First-principles data

r2SCAN meta-GGA gives an O vacancy near the interface of amorphous SiO2 on β-Ga2O3(-201) (6.1 Å into the β-Ga2O3 from interface 2, at a site bonded to 4 Ga) (remark: one site in one model; not converged with the cell's size; an unsure charge correction; the same calculation in HSE06 missed its lab check) an effective U for charge state +1 of -0.85 eV. r2SCAN meta-GGA gives V-doped SiGe (F-43m, 7.3×10²⁰ cm⁻³, 3.12% of Si sites substituted) (non-SOC calculation, ordered alloy host at its undoped r2SCAN lattice constants, periodic neutral impurity array) (remark: not checked against measurements) a number of mobile holes per impurity atom of 1. r2SCAN meta-GGA predicts that an O atom (bonded to 2 In and 1 Zn; 3.83 Å from the defect) at an O vacancy holding one H (charge +1; as H on metal; the missing O was bonded to 3 In and 1 Zn; nearest metals In at 2.1 Å, In at 2.2 Å, Zn at 2.6 Å, In at 2.7 Å and Zn at 2.9 Å) in amorphous phase of In-Ga-Zn-O with 3:1:1 cation stoichiometry (remark: not checked against measurements; a learned potential made the glass; without the cell's charged background, about 0.2 eV higher per unit of positive charge; with the core hole its sign may differ) has an initial-state chemical shift of the O 1s binding energy from its mean in the defect-free film of 0.52 eV and an initial-state oxygen 1s core-electron binding energy minus that of the same atom without the defect of 0.20 eV. r2SCAN+rVV10//rev-vdW-DF2 predicts that CH3 adsorbates on η2-CuAl(001) with Al/Cu termination, b < c < a axis convention (1.23 nm² of surface per periodic cell) (remark: not checked against measurements) has an average E_ads at 0.8 adsorbates/nm², negative for exothermic adsorption of -2.31 eV, an average E_ads at 4.1 adsorbates/nm², negative for exothermic adsorption of -2.22 eV, an average E_ads at 5.7 adsorbates/nm², negative for exothermic adsorption of -2.12 eV, an average E_ads at 8.1 adsorbates/nm², negative for exothermic adsorption of -2.02 eV and an average E_ads at 8.9 adsorbates/nm², negative for exothermic adsorption of -1.87 eV. PBEsol on r2SCAN geometries predicts that the recoil ejection of MoN from the surface of pristine Mo(110) after an uptake of 7.2 N atoms nm⁻² (MoN kicked as a unit along the outward surface normal, shared ligands included, bound by 10 Mo-Mo, 1 Mo-N and 2 N-Mo bonds, Mo 1.01 Å below the topmost atom, 0.84 nm² supercell, T = 0 K) (remark: the same calculation in r2SCAN missed its lab check on differences between elements' cohesive energies) has a ΔE for removal of neutral MoN to infinity (all atoms frozen) of 12.94 eV. r2SCAN meta-GGA predicts that a germanium atom occupying an aluminum lattice site adjacent to a gallium atom occupying an aluminum lattice site in corundum (Al2O3) (in the q = +1 charge state) (remark: such values missed their lab check, which had only other elements) has an initial-state chemical shift of the Al 2p binding energy with respect to the defect-free host, averaged over 5 atoms located 2.9 Å from the center of the defect of 0.43 eV. ωB97M-V//ωB97X-D3(BJ) predicts that the gas-phase dissociation PdH(hfac)⁺ (rearranged) → PdH + hfac⁺ (rearranged) (hfac: hexafluoroacetylacetonato) (remark: not checked against measurements) has an E_diss at 0 K of 5.32 eV. ωB97M-V/SMD//B3LYP-D4 predicts that the oxidative attack of H2O2 on the Ge–Si bond of the GeHF2–SiH3 cluster model of SiGe in water (1 M etchant, +3 explicit H2O, multi-step oxidation) (remark: this method missed its lab check; ωB97M-V's barriers for Ge and SiGe are far above those from measured etch rates) has a free energy of activation ΔG_act (25 °C, max. rise from reactants or any prior minimum) of 76.9 kJ/mol, a log₁₀(k_TST/s⁻¹) per bond (25 °C, [etchant] = 1 M) of -0.7 and a log_10 of the second-order transition-state theory rate constant per bond in M⁻¹ s⁻¹ (25 °C, dilute limit) of -0.7. r2SCAN on HSE06 geometries predicts that the oxygen vacancy adjacent to a copper atom occupying a zinc lattice site in ZnO (charge 0, spin 1/2, about Cs symmetry, nucleus: Zn with 4 O at 1.96 to 2.00 Å, 3.22 Å from the atom with the most spin, mean of 2 alike) (remark: this charge is never the stable one; the isotropic part lacks core polarization) has an isotropic hyperfine coupling constant of ⁶⁷Zn of -2.65 MHz and a ⁶⁷Zn anisotropic hyperfine constant b (A∥ = a + 2b) of -0.59 MHz. HSE06 hybrid DFT predicts that interstitial nitrogen near the interface between amorphous SiO2 and the underlying amorphous InGaZnO4 (1.8 Å into the amorphous InGaZnO4 from interface 2, bonded to 1 Ga + 2 O at charge +3, bonded to 1 In + 1 O + 1 Si + 1 Zn at charge -1) (remark: one site in one model; the glass itself may hold the carrier; not converged with the cell's size; this method missed its lab check) has a (+2/+1) charge transition level above the VBM of amorphous InGaZnO4 of 1.68 eV, an E_CBM(a-InGaZnO4) − ε(+2/+1) of 0.94 eV, a (+2/+1) charge transition level above the VBM of amorphous SiO2 of 2.85 eV and an E_CBM(a-SiO2) − ε(+2/+1) of 4.62 eV. r2SCAN+rVV10 gives the reaction Si-H* + SiH2(NEt2)2 → Si-NEt2* + SiH3(NEt2) (ligand's swap with surface hydrogen) on Si(100)-2×1 slab with the dangling bond of every dimer atom saturated by one H (calculated in a cell of 1.18 square nanometers) a length of the newly formed Si–N bond in the product of 1.72 Å. TASK predicts that an O-vacancy–2F complex near the interface of a Si4O5N2 overlayer on Si(001) (a-Si4O5N2 side of interface 1, d = 0.3 Å) (remark: one site in one model; shallow levels aren't counted; its depth differs with its charge) has a charge state stable for all Fermi levels in the Si band gap of 0.00 e. B2GP-PLYP-D3(BJ)//ωB97X-D3(BJ) predicts that the gas-phase ion-pair formation e⁻ + Cr(CO)5(CNMe) → Cr(CO)5⁺ + CNMe⁻ (as loosely held pieces) + e⁻ (CNMe: methyl isocyanide) (remark: not checked against measurements; the double hybrid and the other functionals disagree; a ground state's spin is unsure) has a 0 K thermochemical limit for the reaction of 11.32 eV. HSE06 on r2SCAN geometries predicts that an O atom (bonded to 1 In and 3 Zn; 2.69 Å from the defect) at interstitial H (charge -1; as a hydroxyl; nearest metals Zn at 2.4 Å, Zn at 2.4 Å, Zn at 2.4 Å, Zn at 2.4 Å and In at 2.5 Å) in amorphous In-Zn-O with In:Zn = 1:2 (remark: such values missed their lab check; a learned potential made the glass; it may ionize in a larger cell; metals trap two of the electrons, and in HSE06 such forms are almost never as stable as charge +1; the sign means little, as η is near 1) has a ¹⁷O quadrupolar coupling constant C_Q of -2.72 MHz. rev-vdW-DF2 predicts that an ordered monolayer of the alkyne C14H26 (R-C≡CH → RCC* + ½ H2, R = dodecyl) on adsorbate-free Rh(111) surface (4.02 molecules per square nanometre, with 1 in the computational cell) (remark: this kind of calculation missed its lab check) has a coating thickness t (highest atom of the surface before coating to highest atom of the monolayer, H ignored) of 12.6 Å. r2SCAN meta-GGA predicts that an O atom (bonded to 4 In; 3.60 Å from the defect) at an O vacancy (charge 0; the missing O was bonded to 3 In and 1 Zn; nearest metals In at 2.0 Å, In at 2.2 Å, In at 2.5 Å, Zn at 3.3 Å and In at 3.5 Å) in amorphous In-Zn-O with In:Zn = 5:1 (remark: not checked against measurements; a learned potential made the glass; it may ionize in a larger cell; with the core hole its sign may differ) has an initial-state chemical shift of the O 1s binding energy from its mean in the defect-free film of -0.15 eV and an initial-state oxygen 1s core-electron binding energy minus that of the same atom without the defect of -0.03 eV. PBEsol ΔSCF on HSE06 geometries predicts that a Si atom (bonded to 3 O at 1.61 to 1.81 Å and 1 Si at 2.59 Å; 2.2 Å from the defect's centre; 2.0 Å into the amorphous SiO2 from the interface at the Si face (0001) of 4H-SiC) at an O vacancy with added 2 H (charge +2; 1.2 Å into the amorphous SiO2 from the interface at the Si face (0001) of 4H-SiC) in a stack of SiO2 on 4H-SiC(0001) and (000-1) (remark: atoms' shifts narrowly missed their lab check; one small model of the interface; the passivant doesn't stay bonded at the defect; the frozen core made Si's shifts 12% too large in test molecules; includes this model's interface dipole) has a Si 2p binding energy minus its average over interior sites of the 4H-SiC without the defect of 2.85 eV, an initial-state Si 2p CLS vs. the mean line of the defect-free 4H-SiC interior of 2.34 eV and a Si 2p CLS, final-state part (ref. mean line inside defect-free 4H-SiC) of 0.51 eV. PW6B95-D3(BJ)//ωB97X-D3(BJ) gives the gas-phase protolysis Sc(Me-amd)Cp2 + HCl → ScCp2Cl + HMe-amd (HMe-amd: N,N'-dimethylacetamidine, Me-amd: N,N'-dimethylacetamidinate) (remark: the same calculation in ωB97M-V missed its lab check on activation energies) a singlet TS enthalpy at 298 K with respect to the isolated reactants (step 1 of 2) of -36.1 kJ/mol. rev-vdW-DF2 predicts that a 4-atom Mn cluster on monolayer 1T-HfS2 (lowest form found, unreacted with the surface) (remark: the same calculation in r2SCAN+rVV10 missed its lab check; the flat form isn't level) has a binding energy per atom relative to isolated adatoms (positive = bound) of -0.36 eV, an energy required to detach a single atom from the cluster onto the bare surface as an isolated adatom of -0.78 eV, a cohesive energy per atom of the adsorbed cluster, including its bonding to the surface, vs. free atoms (positive = bound) of 2.31 eV and an E_2 + E_2 − EN (adsorbed clusters, N the total number of atoms) of -0.24 eV. r2SCAN meta-GGA predicts that an O atom (bonded to 2 In and 2 Zn; 3.37 Å from the defect) at an O vacancy holding one H (charge -1; as H on metal; the missing O was bonded to 3 In and 1 Zn; nearest metals In at 1.8 Å, In at 2.2 Å, Zn at 2.2 Å, In at 2.3 Å and Zn at 3.7 Å) in amorphous phase of In-Ga-Zn-O with 2:1:2 cation stoichiometry (remark: not checked against measurements; a learned potential made the glass; it may ionize in a larger cell; metals trap two of the electrons, and in HSE06 such forms are almost never as stable as charge +1; without the cell's charged background, about 0.2 eV higher per unit of positive charge; with the core hole its sign may differ) has an initial-state chemical shift of the O 1s binding energy from its mean in the defect-free film of 0.01 eV and an initial-state oxygen 1s core-electron binding energy minus that of the same atom without the defect of -0.22 eV. r2SCAN meta-GGA gives an In atom (bonded to 5 O; to 6 O without the defect; 2.21 Å from the defect) at an O vacancy (charge 0; the missing O was bonded to 1 In, 1 Ga and 2 Zn; nearest metals Zn at 1.6 Å, Zn at 1.7 Å, In at 2.2 Å, Ga at 2.4 Å and Zn at 2.8 Å) in amorphous phase of In-Ga-Zn-O with 1:3:6 cation stoichiometry (remark: not checked against measurements; a learned potential made the glass; with the core hole its sign may differ) an initial-state chemical shift of the In 1s binding energy from its mean in the defect-free film of 0.46 eV and an initial-state indium 1s core-electron binding energy minus that of the same atom without the defect of 0.28 eV. HSE06 hybrid DFT predicts that a Zr atom (bonded to 6 O at 2.06 to 2.22 Å; 2.2 Å from the defect's centre; 1.4 Å into the orthorhombic Hf0.5Zr0.5O2 from the interface) at an O vacancy (charge 0; at the interface) in a stack of o-Hf0.5Zr0.5O2(100) on a-Al2O3 (remark: one small model of the interface; the alloy is an ordered stand-in) has a Zr IAO charge (ground state) of 1.42 e. r2SCAN with half a core hole gives an O atom (neighbours Zn at 1.95 Å (which has 4 O), Ga at 1.96 Å (5 O), Zn at 1.97 Å (4 O), Zn at 2.07 Å (4 O)) in amorphous phase of In-Ga-Zn-O with 3:1:2 cation stoichiometry (quenched structure 7, no defects, broadening of 1 eV, energy axis shifted so the ZnO peak matches experiment) (remark: such values missed their lab check; a learned potential made the glass) an O K-edge absorption onset at a cross section of 0.25 Mb of 532.64 eV, a centroid energy of the O K-edge absorption spectrum between 528 and 548 eV of 539.05 eV, an O K-edge XANES peak energy (peak 1 of 4) of 535.1 eV, an O K-edge XAS peak position (peak 2 of 4) of 537.8 eV, an oxygen K-edge NEXAFS peak position (3rd peak out of 4) of 542.7 eV and an energy position of peak 4 of 4 in the O K-edge X-ray absorption near-edge structure of 546.5 eV. HSE06 on r2SCAN geometries predicts that an O atom (bonded to 3 Ga at 1.82 to 2.00 Å) (the 2nd highest in coupling of 3 such) in amorphous Ga2O3 (defect-free, melt-quenched sample 8) (remark: such values missed their lab check; a learned potential made the glass) has a ¹⁷O quadrupolar coupling constant C_Q of 4.98 MHz. rev-vdW-DF2 gives a single Al adatom on 4H-SiC(0001), with one H on each top Si atom (remark: the same calculation in r2SCAN+rVV10 missed its lab check on barriers) a lowest hopping diffusion barrier of 0.032 eV. LC-ωPBE-D3(BJ)/SMD//B3LYP-D4 gives the oxidative attack of Br2 on the Ga–As bond of the GaCl2(H2O)–AsH2 cluster model of GaAs in water (1 M etchant, +3 explicit H2O, multi-step oxidation) (remark: this method missed its lab check; includes the metal's uptake of water; the metal may hold too few waters) a Gibbs energy of the intermediate relative to the separated reactants (with the bond whole and no new group other than water on the metal after the oxidant has split, 25 °C) of -166.5 kJ/mol. ωB97M-V//ωB97X-D3(BJ) gives the reactant complex of the gas-phase protolysis Co(Me-amd)2 + N2H4 → Co(Me-amd)(NH2NH) + HMe-amd (quartet; HMe-amd: N,N'-dimethylacetamidine, Me-amd: N,N'-dimethylacetamidinate) (remark: not checked against measurements) an enthalpy at 298 K with respect to the infinitely separated reactants of -51.9 kJ/mol. r2SCAN with half a core hole gives an O atom (of a hydroxyl; neighbours Zn at 1.95 Å (which has 4 O), Zn at 2.07 Å (4 O), Zn at 2.17 Å (4 O); H at 1.011 Å; 1.01 Å from the defect) at interstitial H (charge +1; as a hydroxyl; nearest metals Zn at 2.3 Å, Zn at 2.4 Å, Zn at 2.8 Å, Zn at 2.8 Å and Zn at 2.8 Å) in amorphous In-Zn-O with In:Zn = 1:5 (remark: such values missed their lab check; a learned potential made the glass) an O K-edge XAS onset shift vs. the same atom in the defect-free structure of 1.73 eV and an O K-edge absorption centroid shift relative to the same atom without the defect of 1.62 eV. RPBE ΔSCF on r2SCAN+rVV10 geometries gives a C atom (in C12H9Co2O6; bonded to 2 C, and to 2 Pt of the surface) of reacted dicobalt hexacarbonyl tert-butylacetylene (split into C12H9Co2O6 (on Pt) and H (on Pt)) on bare Pt(111) slab (coverage = 0.94/nm2) (remark: not checked against measurements; other products may be lower) a core-level C 1s binding-energy shift (relative to C bonded to 2 C and 2 Co in gaseous CCTBA, after adding the adsorbate-free surface's work function) of -0.76 eV. TASK on r2SCAN geometries gives Mg-doped GaSb (F-43m, 5.5×10²⁰ cm⁻³, 3.12% of Ga sites substituted) (regular array of uncharged dopant atoms, r2SCAN+rVV10-optimized cell of the undoped host, spin-orbit effects omitted) (remark: the same calculation in HSE06 missed its lab check) an optical band gap widening of 0.525 eV, a m*h,opt of 0.319 m0 and a bare plasma energy of 1.54 eV. LAK on r2SCAN geometries predicts that Si-substituted α-Ga2O3 (R-3c) ([Si] = 1.3×10²¹ cm⁻³, 3.12% of Ga sites) (periodically doped with neutral impurities, r2SCAN cell parameters from before doping, excluding SOC) (remark: the same calculation in HSE06 missed its lab check) has a Fermi level relative to the valence band maximum of 5.019 eV, an optical (conductivity) effective mass of electrons of 0.443 m0 and a bare plasma energy of 2.01 eV. DD-PBE0 on HSE06 geometries gives a nitrogen atom occupying an oxygen lattice site adjacent to a nitrogen atom occupying an oxygen lattice site in rutile SnO2 (space group P42/mnm, no. 136) (Q = +2, S = 1, ~C1) (remark: such values missed their lab check; not corrected for spin contamination) an axial ZFS DSS from the spin-spin interaction alone of 17379 MHz and an absolute value of the rhombic ZFS parameter E (spin-spin part) of 285 MHz.